Calculations on Mo1 Si4 Ti1 [F222, no. 22] (+2% strain applied along the [100] axis) with MACE-MPA-0 (machine-learned potential) yield an energy difference ΔE with respect to the unstrained lattice of 4.995 meV per atom and a uniaxial stress (tension positive) of 5.699 GPa.

Calculations on Ge3SiO8 [R-3] (-3% biaxial strain in the (10-10) plane) with rigid-ion Morse (force field) yield an energy difference ΔE with respect to the unstrained lattice of 25.40 meV per atom and a mean in-plane stress (negative in compression) of -16.19 GPa.

Calculations on Ge1 Mo1 Si3 W1 [P4mm, no. 99] (under biaxial strain of -2% in the (001) plane) with MACE-MPA-0 (machine-learned potential) yield an energy difference ΔE with respect to the unstrained lattice of 21.37 meV per atom and a mean in-plane stress (negative in compression) of -12.88 GPa.

Calculations on Cr2 Cu1 Ga1 Se6 [R3, no. 146] (+1% strain applied along the [0001] axis) with MACE-MPA-0 (machine-learned potential) yield an energy difference ΔE with respect to the unstrained lattice of 1.152 meV per atom and a uniaxial stress (tension positive) of -0.560 GPa.